Calculated properties

When orthorhombic Fe₂Rh₃Pt₂Ni (Pmm2, no. 25) is calculated with r2SCAN, the calculated bandgap energy is 0.00 eV.